DFT results

- antifluorite dimagnesium carbide, +2% [111] uniaxial strain: vdW-DF-cx energy relative to the unstrained cell 2.209 meV/atom, uniaxial stress, positive in tension 2.110 GPa